r²SCAN+rVV10 gives Tl6W2TeO18 [#136] a net magnetization of 0.00 μB/atom. r²SCAN+rVV10 gives HfNb3S2 [#51] a net magnetization of 0.00 μB/atom. r2SCAN meta-GGA gives Ba6Zn2Ta3WO18 [#139] a net magnetization of 0.00 μB/atom. r2SCAN meta-GGA predicts that MgSiO3 (magnesium metasilicate) [#51] has a net magnetization of 0.00 μB/atom. r2SCAN meta-GGA predicts that CsBa4Nb13O22 [#107] has a net magnetization of 0.00 μB/atom. r2SCAN meta-GGA predicts that V4WC4 [I4/m] has a net magnetization of 0.00 μB/atom. HSE06 hybrid DFT predicts that ZnO (zinc(II) oxide) [#184] has a net magnetization of 0.00 μB/atom. Experiment gives ZnO (P63mc) a saturation moment per atom of 0.0045 μB (298 K, defect-induced, 480 nm sputtered oxygen-tuned film; thicker films diamagnetic, SQUID magnetometry). r²SCAN+rVV10 predicts that NaBiTiO4 [#13] has a net magnetization of 0.00 μB/atom.